Simulation summary

crystal & space group & system & functional & remark & E$_{vac}$ − E$_{CBM}$ [eV] \\
\hline
RbCrCl3 & C2/c & (110) surface, 12.0 Å film & HSEsol & not the ground state & 2.09 \\
monoclinic Cu2 Hf1 S1 Se2 & C2/m, #12 & (001)-oriented surface, 6.6 Å thick film & r²SCAN & - & 3.75 \\
triclinic Ag2 F8 Pd1 Sn1 & P$\bar{1}$, #2 & (110)-oriented surface, 11.2 Å thick film & vdW-DF2 & - & 6.04 \\
rhombohedral Ge1 Hf1 O3 & R3m, #160 & (11$\bar{2}$0)-oriented surface, 11.5 Å thick film & r²SCAN & - & 2.65 \\
MgCd2Se3 & C2/m & (110) surface, 11.2 Å film & DFT-LDA & - & 4.51 \\
orthorhombic H3 Na1 O2 & Pbca, #61 & two-dimensional structure, number of layers: 1 & rVV10 & - & 1.63 \\
trigonal Ag2 Ca1 S2 & P$\bar{3}$m1, #164 & (10$\bar{1}$1)-oriented surface, 9.5 Å thick film & TM & - & 3.47 \\
tetragonal Be1 Cd1 O2 & I$\bar{4}$2d, #122 & (110)-oriented surface, 6.5 Å thick film & HSE03 & - & 3.56 \\
orthorhombic Hg2 Mg1 S3 & Imm2, #44 & (010)-oriented surface, 12.3 Å thick film & revTPSS & - & 4.76 \\
calcium hydride iodide & - & two-dimensional structure & HSE & - & 2.30 \\
ordered Hf$_{0.5}$Zr$_{0.5}$S$_{2}$ & - & neutral Zr vacancy in a sheet, 24-atom supercell & r2SCAN+D3(BJ)-ATM & - & 5.16 \\
Mo1 S1 Te1 & - & W incorporated on the Mo sublattice (8-fold site) in a sheet, sublattice concentration 1/12 & r2SCAN+rVV10 & - & 4.05 \\
orthorhombic Ba1 N1 O1 Y1 & Pca2$_{1}$, #29 & (010)-oriented surface, 8.4 Å thick film & GGA-PBEsol & - & 1.00 \\
dittmarite-type KH$_{2}$MnPO$_{5}$ & - & (100)-oriented surface, 8.5 Å thick film & GGA-PBEsol & not the ground state & 2.52 \\
tetragonal mercury sulfide & P4$_{2}$/mnm, #136 & (001)-oriented surface, 12.5 Å thick film & HSEsol+SOC & - & 5.01 \\
FeAsTe & P21/c & (010) surface, 6.0 Å film & HSE & - & 4.51 \\
monoclinic Ba2 Ge1 O2 S2 & P2$_{1}$/m, #11 & (010)-oriented surface, 6.1 Å thick film & r²SCAN & - & 1.81 \\
monoclinic Pt1 S1 Se3 Sn1 & Cm, #8 & two-dimensional structure, number of layers: 1 & r2SCAN+rVV10 & doubtful & 4.83 \\
orthorhombic cesium tetrafluoroborate & Pnma, #62 & (001)-oriented surface, 11.5 Å thick film & DFT-LDA & - & 1.43 \\
monoclinic Sb1 Sc1 Se2 Te1 & Cm, #8 & two-dimensional structure, number of layers: 1 & r2SCAN+D3(BJ) & doubtful & 4.50 \\
Hg2Zn3S2Te3 & Imm2 & (010) surface, 8.5 Å film & GGA-PBEsol & - & 4.22 \\
CuCo2As2O8 & P-1 & (001) surface, 6.2 Å film & r²SCAN & - & 6.24 \\
rhombohedral cesium strontium bromide & R$\bar{3}$, #148 & (10$\bar{1}$1)-oriented surface, 13.4 Å thick film & HSE & - & 1.57 \\
Be1 Sb2 Sn1 & - & (110) slab, about 11 Å thick, orientation given in the ordered crystal's axes, with phosphorus in place of the outermost antimony & GGA-PBEsol & - & 4.77 \\